Simulation summary

With HSE06, we obtain for Sr4Al2InPbBi8 (Pmm2, No. 25) (remark: doubtful: it includes the strain energy of another functional's geometry) a mixing energy relative to Sr2AlInBi4 and Sr2AlPbBi4 in the Pmma structure of -2.123 meV per atom.